Calculated properties

the (001) IrMnLaGe₂ surface (I-4m2, No. 119) (Ge-terminated, with MnIr beneath) was studied in r2SCAN, where its work function equals 4.62 eV. Within r2SCAN, the (100) MgScY₂O surface (P4/mmm, No. 123) (YMg-terminated, with YScO beneath) is found to have a work function of 3.13 eV. Within r2SCAN, the (001) Ag₃La₂Ca surface (P4/mmm, No. 123) (terminated by a half layer of Ca, with Ag beneath) is found to have a work function of 2.36 eV. the (10-10) NbTaSn₂S₄ surface (P-6m2, No. 187) (Ta-terminated, with Sn₂S₄ beneath) was studied in r2SCAN, where its work function equals 4.23 eV. Within r2SCAN, the (001) CoNb₄P surface (P4/mcc, No. 124) (CoP-terminated, with 4 Nb beneath) is found to have a work function of 4.24 eV. the (100) ZnRhRuTa surface (F-43m, No. 216) (terminated by a half layer of RuRh, with TaZn beneath) was studied in r2SCAN, where its work function equals 3.77 eV. the (131) La₆P₅F surface (C2/m, No. 12) (La₆P₅F-terminated, with La₆P₅F beneath) was studied in r2SCAN+rVV10, where its work function equals 2.81 eV. Within r2SCAN, the (110) surface of Ta3Si2 (P4/mbm) (ending in half a plane of Ta2Si2 over Si) is found to have a work function of 4.50 eV. the (110) Tc₇U₄Ge₆ surface (Im-3m, No. 229) (U₂TcGe₂-terminated, with 2 Tc beneath) was studied in r2SCAN, where its work function equals 3.48 eV. Within r2SCAN, the (010) Ge₇Si₂₅ surface (P1, No. 1) (Ge₂Si₆-terminated, with GeSi₇ beneath) is found to have a work function of 4.62 eV. Within r2SCAN, the (001) surface of Ca5In2N4 (Cmce) (ending in In over Ca) is found to have a work function of 3.92 eV. Within r2SCAN, the (100) Cu₃AsS₄ surface (P-43m, No. 215) (terminated by a half layer of Cu, with 2 S beneath) is found to have a work function of 4.93 eV. the (111) D03 GaFe₃ surface (Fe-terminated, with Fe and Ga beneath) was studied in r2SCAN, where its work function equals 3.92 eV. the (110) YGe₃ surface (Cmcm, No. 63) (Y-terminated, with Ge beneath) was studied in r2SCAN, where its work function equals 3.13 eV. Within r2SCAN+rVV10, the (001) Bi₂GaLa₇N₂ surface (I4/mmm, No. 139) (La-terminated, with Bi beneath) is found to have a work function of 2.64 eV. Within r2SCAN, the (100) Ir₂ScY surface (P4/mmm, No. 123) (terminated by a half layer of YSc, with 2 Ir beneath) is found to have a work function of 2.46 eV. the (111) AgPt₄Sr surface (F-43m, No. 216) (terminated by a half layer of Ag, with 3 Pt beneath) was studied in r2SCAN, where its work function equals 4.88 eV. Within r2SCAN, the (110) Al₁₆Pd₇Zr₆ surface (Fm-3m, No. 225) (terminated by a half layer of Al, with Zr₂Pd₃Al₈ beneath) is found to have a work function of 4.30 eV. Within r2SCAN, the (010) Gd₄B₃C₄ surface (P2/m, No. 10) (Gd₂BC₂-terminated, with Gd₂B₂C₂ beneath) is found to have a work function of 3.55 eV. Within r2SCAN, the (10-11) CuNi surface (P6₃/mmc, No. 194) (Cu-terminated, with Ni beneath) is found to have a work function of 4.79 eV. the (100) Mo₃Ta₃N₄ surface (P4mm, No. 99) (TaMo₂N₂-terminated, with Ta₂MoN₂ beneath) was studied in r2SCAN, where its work function equals 3.93 eV. Within r2SCAN, the (100) surface of Ba2CaOsO6 (Fm-3m) (ending in half a plane of O over CaOsO4) is found to have a work function of 4.56 eV. Within r2SCAN, the (11-23) surface of CaIr3Si7 (R-3c) (ending in Si over 2 Si) is found to have a work function of 4.72 eV. the (110) pyrite-type SiP₂ surface (terminated by a half layer of P, with P beneath) was studied in r2SCAN, where its work function equals 4.90 eV.